Computed values

Compound, Space group, Theory, Enthalpy of formation [eV atom⁻¹]
Cr5S3Cl4, P1, r2SCAN+rVV10, -1.14
CrCa2O3, Immm, HSE06, -2.64